Relaxed structures from a DFT study of interstitial Ag at the Cd core of the 30° Shockley partial in CdTe (F-43m)

They can include metastable forms and reference structures, such as a clean host or a free molecule. Learned potentials proposed many of the starting structures, and made any amorphous part.

The defect in the dipole's cell (AgCd288Te288, charge -1), relaxed in r2SCAN:
577
Lattice="24.8616 -22.7179 1.0841 23.4425 22.7179 -1.3517 0 0 18.5481" pbc="T T T"
Cd 33.175 11.879 -0.659
Te 30.517 10.885 -0.553
Cd 17.084 11.753 -0.558
Te 27.885 7.088 -0.469
Cd 22.486 7.999 -0.459
Cd 30.546 8.056 -0.54
Te 22.475 10.844 -0.489
Cd 25.151 11.803 -0.49
Te 17.124 14.611 -0.55
Te 25.17 14.642 -0.455
Cd 19.811 15.557 -0.465
Cd 27.846 15.615 -0.499
Cd 27.965 4.254 -0.378
Te 19.88 18.404 -0.371
Te 27.894 18.449 -0.409
Cd 22.569 19.372 -0.357
Cd 25.511 0.469 -0.168
Cd 17.451 0.374 -0.062
Te 20.357 -4.252 0.126
Cd 23.016 -3.312 0.051
Cd 31.104 -3.332 0.091
Te 36.642 -4.203 0.185
Cd 36.605 -7.072 0.307
Te 17.766 -8.034 0.35
Cd 15.046 -3.25 0.35
Cd 12.417 -7.075 0.62
Cd 39.348 -3.273 0.636
Te 9.735 -8.024 0.739
Te 12.4 -4.278 0.695
Cd 7.13 -3.273 0.857
Te 47.594 -0.499 0.875
Cd 44.939 0.443 0.949
Te 39.432 -0.453 1.008
Te 7.23 -0.441 0.968
Cd 4.595 0.507 1.098
Te 4.867 3.34 1.338
Cd 7.59 4.26 1.341
Cd 39.83 4.319 1.353
Te 7.651 7.112 1.441
Te 39.908 7.142 1.434
Te 37.115 3.489 1.488
Cd 10.369 7.985 1.548
Te 13.116 3.181 1.612
Cd 34.527 8.136 1.641
Te 34.526 10.952 1.649
Cd 13.067 11.795 1.631
Te 15.758 7.035 1.725
Cd 15.776 4.168 1.776
Te 31.897 7.102 1.771
Cd 18.439 7.971 1.811
Cd 26.528 8.029 1.849
Te 18.442 10.827 1.767
Te 26.502 10.866 1.826
Cd 21.12 11.776 1.826
Cd 29.172 11.834 1.77
Te 29.179 14.665 1.811
Te 21.265 3.299 1.922
Te 29.322 3.298 1.942
Cd 31.972 4.27 1.879
Te 23.858 7.078 1.865
Te 21.15 14.624 1.856
Cd 23.831 15.585 1.866
Cd 26.574 19.404 1.917
Te 34.692 -0.566 2.019
Cd 13.593 0.31 1.988
Cd 23.932 4.238 1.952
Te 23.891 18.426 1.958
Cd 29.51 0.467 2.122
Te 26.859 -0.491 2.16
Cd 21.509 0.472 2.16
Te 18.873 -0.487 2.252
Te 24.379 -4.258 2.375
Te 32.474 -4.291 2.42
Cd 35.165 -3.364 2.447
Cd 27.049 -3.323 2.358
Te 21.709 -19.431 2.525
Cd 24.393 -18.448 2.455
Te 24.464 -15.61 2.54
Cd 27.152 -14.66 2.506
Te 27.17 -11.818 2.525
Cd 29.859 -10.891 2.535
Te 21.78 -8.032 2.544
Te 29.84 -8.046 2.486
Cd 24.452 -7.091 2.481
Cd 32.53 -7.139 2.538
Cd 19.009 -3.31 2.452
Cd 37.146 0.668 2.481
Cd 19.134 -14.63 2.622
Te 35.243 -11.866 2.613
Cd 21.813 -10.861 2.572
Te 37.944 -8.054 2.641
Te 16.372 -4.286 2.635
Te 19.138 -11.808 2.674
Cd 16.42 -7.096 2.678
Cd 40.643 -7.159 2.848
Cd 13.769 -10.851 2.859
Te 13.753 -8.039 2.921
Te 40.712 -4.307 2.922
Cd 43.412 -3.366 3.04
Cd 11.121 -3.273 3.038
Cd 8.407 -7.067 3.063
Te 8.437 -4.249 3.155
Te 43.6 -0.523 3.249
Te 11.185 -0.468 3.326
Cd 40.909 0.347 3.344
Cd 8.575 0.539 3.268
Te 3.267 -0.471 3.409
Cd 0.618 0.48 3.471
Te 41.236 3.279 3.649
Te 8.944 3.349 3.666
Cd 38.569 8.116 3.751
Ag 38.565 2.516 3.913
Cd 11.714 4.18 3.86
Te 11.697 7.047 3.89
Te 35.89 7.217 3.94
Cd 35.946 4.406 3.97
Cd 14.395 7.956 4.04
Te 14.403 10.828 3.964
Cd 33.174 11.887 3.973
Te 17.21 3.28 4.138
Te 19.815 7.066 4.143
Cd 30.548 8.058 4.089
Te 22.476 10.85 4.147
Te 30.518 10.887 4.081
Cd 17.089 11.759 4.082
Cd 25.152 11.806 4.145
Te 17.122 14.613 4.09
Cd 27.847 15.617 4.136
Te 33.348 3.27 4.153
Cd 19.879 4.219 4.23
Te 27.887 7.088 4.165
Cd 22.49 8.006 4.179
Te 25.17 14.645 4.18
Cd 19.808 15.558 4.177
Te 27.894 18.45 4.224
Te 25.306 3.3 4.279
Cd 27.965 4.251 4.251
Te 19.876 18.406 4.277
Cd 22.566 19.374 4.285
Cd 33.467 0.414 4.393
Te 14.903 -0.501 4.5
Te 22.87 -0.481 4.488
Te 30.817 -0.512 4.469
Cd 25.521 0.47 4.472
Cd 17.525 0.469 4.574
Cd 28.401 -18.439 4.745
Te 28.413 -4.267 4.687
Cd 23.026 -3.311 4.69
Cd 31.094 -3.339 4.718
Te 25.704 -19.401 4.773
Te 28.487 -15.595 4.822
Cd 31.189 -14.666 4.849
Cd 25.832 -10.87 4.843
Te 25.804 -8.034 4.803
Cd 28.484 -7.106 4.798
Te 20.371 -4.261 4.77
Te 36.652 -4.187 4.798
Cd 20.544 -18.38 4.868
Te 20.457 -15.575 4.947
Cd 23.15 -14.641 4.863
Te 23.151 -11.809 4.89
Te 31.214 -11.814 4.857
Cd 33.917 -10.907 4.933
Te 33.924 -8.042 4.862
Cd 20.434 -7.085 4.868
Cd 36.604 -7.057 4.936
Cd 17.8 -10.862 5.003
Te 17.772 -8.045 4.991
Cd 15.028 -3.278 4.952
Te 15.121 -11.788 5.165
Cd 12.419 -7.081 5.257
Cd 39.398 -3.412 5.273
Cd 37.219 0.599 5.335
Te 9.734 -8.016 5.375
Te 12.395 -4.275 5.352
Cd 7.133 -3.28 5.484
Te 47.591 -0.498 5.516
Te 7.246 -0.446 5.593
Cd 44.929 0.439 5.579
Cd 4.609 0.507 5.733
Te 39.778 -0.631 5.778
Cd 12.493 0.307 5.826
Te 4.877 3.34 5.972
Cd 7.606 4.254 5.998
Cd 39.875 4.357 6.027
Te 7.656 7.108 6.087
Te 39.919 7.167 6.054
Te 13.029 3.173 6.18
Cd 10.379 7.965 6.231
Cd 34.526 8.145 6.25
Te 34.526 10.957 6.28
Cd 13.06 11.799 6.268
Te 37.193 3.448 6.374
Cd 15.741 4.076 6.431
Cd 31.979 4.267 6.425
Te 15.735 6.972 6.366
Te 31.9 7.102 6.399
Te 18.432 10.807 6.407
Cd 29.172 11.833 6.404
Te 29.175 14.662 6.446
Te 23.86 7.08 6.5
Cd 18.406 7.946 6.45
Cd 26.53 8.031 6.48
Te 26.501 10.867 6.461
Cd 21.11 11.765 6.464
Te 21.148 14.615 6.493
Cd 23.829 15.581 6.503
Te 21.272 3.3 6.564
Te 29.327 3.303 6.572
Cd 23.937 4.241 6.587
Te 23.893 18.423 6.595
Cd 26.578 19.403 6.554
Te 34.964 -0.451 6.696
Te 26.86 -0.487 6.808
Cd 21.519 0.47 6.793
Cd 29.507 0.474 6.78
Te 18.883 -0.48 6.884
Te 24.384 -4.254 7.017
Te 32.511 -4.25 7.042
Cd 27.055 -3.32 6.997
Cd 35.19 -3.282 7.045
Cd 24.39 -18.449 7.101
Cd 27.153 -14.653 7.141
Te 29.859 -8.027 7.12
Cd 24.455 -7.087 7.121
Cd 18.995 -3.307 7.072
Te 21.707 -19.437 7.191
Te 24.465 -15.609 7.174
Te 27.177 -11.81 7.161
Cd 21.819 -10.855 7.216
Cd 29.865 -10.874 7.169
Te 21.784 -8.027 7.188
Cd 32.548 -7.104 7.162
Cd 19.155 -14.623 7.295
Te 35.244 -11.879 7.263
Te 19.144 -11.802 7.317
Te 37.94 -8.051 7.274
Cd 16.421 -7.081 7.306
Te 16.36 -4.275 7.263
Cd 13.77 -10.846 7.494
Cd 40.65 -7.201 7.511
Te 13.756 -8.035 7.559
Te 40.718 -4.353 7.614
Cd 8.402 -7.069 7.704
Cd 43.406 -3.374 7.688
Cd 11.083 -3.216 7.67
Te 8.422 -4.253 7.793
Te 43.676 -0.533 7.938
Cd 8.641 0.435 7.906
Te 3.272 -0.472 8.041
Cd 41.057 0.481 8.04
Cd 0.622 0.48 8.107
Te 11.23 -0.482 8.154
Te 8.926 3.288 8.314
Te 41.192 3.308 8.293
Cd 38.596 8.123 8.385
Cd 11.699 4.04 8.521
Te 11.705 6.955 8.544
Cd 35.837 4.507 8.647
Te 35.889 7.289 8.584
Te 14.397 10.818 8.596
Cd 33.173 11.881 8.607
Cd 14.376 7.945 8.663
Cd 30.547 8.055 8.716
Te 30.517 10.885 8.715
Cd 17.087 11.737 8.727
Te 17.131 14.593 8.749
Te 17.195 3.229 8.78
Te 33.288 3.338 8.793
Te 19.809 7.055 8.774
Te 27.885 7.093 8.801
Cd 22.483 8 8.811
Te 22.474 10.845 8.783
Cd 25.149 11.805 8.779
Te 25.169 14.644 8.817
Cd 19.815 15.549 8.817
Cd 27.845 15.617 8.771
Te 25.308 3.303 8.914
Cd 19.848 4.204 8.857
Cd 27.965 4.26 8.875
Te 19.885 18.398 8.918
Te 27.893 18.45 8.864
Cd 22.574 19.369 8.926
Te 14.862 -0.558 8.966
Cd 33.546 0.521 8.976
Te 22.864 -0.479 9.13
Te 30.911 -0.488 9.085
Cd 25.512 0.473 9.113
Cd 17.447 0.375 9.21
Te 28.438 -4.25 9.323
Cd 23.019 -3.309 9.327
Cd 31.121 -3.326 9.343
Te 25.708 -19.401 9.411
Cd 28.405 -18.438 9.376
Te 25.817 -8.026 9.439
Cd 28.497 -7.093 9.432
Te 20.359 -4.249 9.402
Te 36.617 -4.186 9.425
Cd 20.416 -18.434 9.516
Te 28.484 -15.593 9.457
Cd 31.181 -14.657 9.481
Cd 23.155 -14.646 9.502
Te 23.159 -11.812 9.528
Te 31.213 -11.806 9.492
Cd 25.838 -10.864 9.48
Te 33.918 -8.025 9.496
Cd 20.431 -7.073 9.506
Te 20.475 -15.606 9.592
Cd 33.911 -10.887 9.562
Cd 17.802 -10.847 9.64
Te 17.768 -8.031 9.625
Cd 36.604 -7.063 9.572
Cd 15.044 -3.249 9.623
Te 15.125 -11.779 9.8
Cd 12.416 -7.074 9.894
Cd 39.326 -3.394 9.898
Te 9.734 -8.022 10.01
Te 12.398 -4.278 9.967
Cd 7.129 -3.271 10.127
Te 47.626 -0.505 10.17
Te 7.229 -0.439 10.241
Te 39.622 -0.528 10.306
Cd 44.987 0.466 10.26
Cd 4.594 0.508 10.373
Te 4.867 3.342 10.611
Cd 7.59 4.262 10.614
Cd 39.96 4.371 10.619
Te 7.652 7.115 10.715
Te 39.925 7.178 10.697
Cd 37.24 0.765 10.776
Cd 10.37 7.989 10.822
Te 13.116 3.182 10.886
Te 37.255 3.521 10.901
Cd 34.519 8.165 10.916
Te 34.522 10.972 10.926
Cd 13.068 11.8 10.902
Cd 15.776 4.168 11.05
Te 15.759 7.035 10.999
Te 31.891 7.122 11.042
Cd 29.17 11.836 11.036
Cd 31.929 4.295 11.096
Te 23.854 7.081 11.135
Cd 18.44 7.967 11.089
Cd 26.522 8.034 11.114
Te 18.445 10.822 11.053
Te 26.5 10.869 11.096
Cd 21.124 11.772 11.103
Te 21.157 14.619 11.136
Te 29.178 14.667 11.081
Cd 23.837 15.581 11.144
Te 21.261 3.301 11.193
Te 29.301 3.298 11.207
Cd 23.925 4.242 11.216
Te 23.897 18.422 11.238
Cd 26.58 19.403 11.194
Cd 13.593 0.311 11.262
Te 26.882 -0.485 11.43
Te 34.861 -0.495 11.36
Cd 21.502 0.473 11.431
Cd 29.537 0.47 11.383
Te 18.867 -0.486 11.525
Te 24.39 -4.252 11.648
Cd 27.06 -3.318 11.63
Cd 24.4 -18.44 11.739
Te 32.504 -4.251 11.687
Cd 35.201 -3.353 11.72
Cd 19.008 -3.309 11.726
Te 21.72 -19.417 11.821
Te 24.474 -15.602 11.815
Cd 27.16 -14.649 11.782
Te 27.18 -11.807 11.799
Cd 21.823 -10.853 11.849
Cd 29.868 -10.873 11.809
Te 21.788 -8.026 11.818
Te 29.858 -8.025 11.759
Cd 24.46 -7.085 11.754
Cd 32.547 -7.11 11.808
Cd 19.168 -14.618 11.916
Te 35.244 -11.86 11.887
Te 19.147 -11.799 11.95
Te 37.943 -8.044 11.909
Te 16.371 -4.283 11.908
Cd 16.421 -7.093 11.952
Cd 13.772 -10.848 12.132
Cd 40.643 -7.156 12.136
Te 13.754 -8.036 12.195
Te 40.697 -4.294 12.225
Cd 8.404 -7.061 12.332
Cd 43.409 -3.369 12.317
Cd 11.122 -3.272 12.311
Te 8.436 -4.244 12.426
Te 43.601 -0.519 12.546
Cd 8.575 0.54 12.541
Te 11.185 -0.467 12.601
Cd 40.982 0.506 12.627
Te 3.279 -0.473 12.692
Cd 0.635 0.485 12.766
Te 41.181 3.321 12.935
Te 8.945 3.351 12.939
Cd 38.583 8.113 13.031
Cd 11.715 4.183 13.133
Cd 35.852 4.415 13.219
Te 11.699 7.05 13.163
Te 35.892 7.219 13.205
Te 14.404 10.833 13.236
Cd 33.163 11.908 13.244
Cd 14.396 7.959 13.313
Te 17.21 3.281 13.412
Te 33.272 3.332 13.427
Te 19.816 7.064 13.42
Te 27.875 7.094 13.435
Cd 30.53 8.071 13.357
Te 22.48 10.847 13.424
Te 30.512 10.898 13.353
Cd 17.089 11.766 13.361
Cd 25.156 11.804 13.421
Te 17.122 14.624 13.375
Cd 27.852 15.615 13.411
Te 25.289 3.3 13.546
Cd 19.88 4.217 13.506
Cd 27.94 4.261 13.512
Cd 22.492 8.004 13.455
Te 25.175 14.642 13.457
Cd 19.812 15.559 13.452
Te 27.899 18.448 13.499
Te 19.877 18.408 13.551
Cd 22.569 19.374 13.561
Te 30.866 -0.5 13.728
Cd 25.514 0.47 13.729
Cd 33.483 0.521 13.662
Te 14.902 -0.5 13.774
Te 22.866 -0.483 13.755
Cd 17.524 0.471 13.848
Cd 28.406 -18.435 14.021
Te 20.371 -4.261 14.042
Te 28.429 -4.255 13.961
Cd 23.026 -3.312 13.962
Cd 31.112 -3.335 13.993
Te 25.71 -19.397 14.055
Cd 20.423 -18.441 14.148
Te 28.49 -15.591 14.098
Cd 31.191 -14.663 14.123
Cd 23.147 -14.647 14.138
Te 31.215 -11.81 14.131
Cd 25.835 -10.867 14.117
Te 25.812 -8.029 14.077
Te 33.918 -8.036 14.138
Cd 20.434 -7.085 14.14
Cd 28.492 -7.098 14.071
Te 36.621 -4.198 14.09
Te 20.469 -15.608 14.225
Te 23.155 -11.812 14.164
Cd 33.916 -10.904 14.206
Cd 36.603 -7.078 14.215
Cd 15.028 -3.276 14.227
Cd 17.8 -10.861 14.277
Te 17.771 -8.044 14.264
Te 15.12 -11.79 14.438
Cd 12.421 -7.079 14.532
Cd 39.33 -3.374 14.545
Te 9.73 -8 14.648
Te 12.395 -4.273 14.626
Cd 7.137 -3.279 14.759
Te 47.58 -0.497 14.796
Te 39.597 -0.509 14.926
Te 7.254 -0.446 14.869
Cd 44.927 0.465 14.88
Cd 4.619 0.508 15.013
Cd 12.493 0.309 15.1
Te 4.882 3.341 15.248
Cd 7.61 4.256 15.272
Cd 39.952 4.363 15.28
Te 39.921 7.172 15.339
Te 7.659 7.109 15.36
Cd 37.219 0.762 15.506
Te 13.03 3.175 15.454
Te 37.241 3.521 15.521
Cd 10.381 7.968 15.504
Cd 34.513 8.172 15.508
Te 34.52 10.978 15.546
Cd 13.064 11.8 15.542
Te 15.736 6.974 15.64
Cd 15.743 4.077 15.706
Cd 31.905 4.304 15.733
Te 31.885 7.129 15.67
Cd 18.407 7.946 15.726
Te 18.434 10.808 15.68
Te 26.502 10.865 15.739
Cd 21.113 11.764 15.739
Cd 29.172 11.833 15.684
Te 29.176 14.662 15.724
Te 21.273 3.298 15.84
Te 29.282 3.297 15.836
Te 23.861 7.078 15.777
Cd 26.529 8.029 15.761
Te 21.152 14.614 15.767
Cd 23.832 15.579 15.778
Cd 26.582 19.401 15.828
Cd 23.937 4.239 15.866
Te 23.898 18.422 15.868
Te 34.837 -0.515 15.992
Cd 29.49 0.468 16.023
Te 26.845 -0.493 16.064
Cd 21.52 0.468 16.064
Te 18.883 -0.48 16.157
Te 24.382 -4.257 16.288
Te 32.496 -4.256 16.331
Cd 18.995 -3.308 16.345
Cd 27.053 -3.324 16.271
Cd 24.386 -18.443 16.376
Cd 27.153 -14.652 16.416
Te 27.176 -11.81 16.435
Cd 29.864 -10.877 16.445
Te 29.853 -8.029 16.396
Cd 24.454 -7.09 16.393
Cd 32.543 -7.114 16.447
Cd 35.197 -3.373 16.392
Te 21.704 -19.421 16.464
Te 24.466 -15.605 16.451
Cd 19.163 -14.622 16.549
Te 35.246 -11.876 16.534
Cd 21.819 -10.857 16.486
Te 21.782 -8.029 16.46
Te 16.359 -4.275 16.537
Te 19.144 -11.802 16.589
Te 37.942 -8.049 16.551
Cd 16.422 -7.08 16.579
Cd 13.773 -10.847 16.769
Te 13.757 -8.036 16.833
Cd 40.637 -7.144 16.773
Te 40.686 -4.286 16.869
Cd 11.085 -3.215 16.945
Cd 8.402 -7.066 16.984
Cd 43.396 -3.366 16.953
Te 8.423 -4.251 17.07
Te 43.572 -0.518 17.18
Cd 8.646 0.435 17.184
Te 3.273 -0.474 17.314
Cd 40.931 0.464 17.323
Te 11.236 -0.481 17.43
Cd 0.624 0.48 17.378
Te 8.929 3.289 17.589
Te 41.158 3.297 17.589
Cd 38.592 8.114 17.678
Cd 11.701 4.041 17.795
Cd 35.786 4.516 17.768
Te 11.706 6.956 17.817
Te 35.876 7.297 17.822
Cd 14.377 7.946 17.937
Te 14.398 10.819 17.87
Te 33.249 3.347 18.047
Te 19.811 7.053 18.048
Te 17.197 3.229 18.055
Cd 19.851 4.202 18.134
Te 14.866 -0.558 18.242
Te 25.307 3.299 18.194
Te 30.83 -0.502 18.348
Cd 33.448 0.536 18.256
Te 22.861 -0.482 18.402
Te 28.422 -4.262 18.599
Te 25.711 -19.402 18.682
Cd 28.407 -18.439 18.65
Te 28.483 -15.595 18.732
Te 25.807 -8.034 18.713
Cd 28.487 -7.103 18.709
Cd 20.382 -18.442 18.78
Cd 23.143 -14.652 18.775
Cd 31.181 -14.662 18.755
Te 23.151 -11.818 18.801
Te 31.212 -11.811 18.766
Cd 25.831 -10.872 18.755
Cd 33.911 -10.894 18.836
Te 33.918 -8.034 18.774
Cd 20.429 -7.076 18.779
Te 20.462 -15.612 18.859
Cd 17.798 -10.85 18.913
Te 15.123 -11.786 19.076
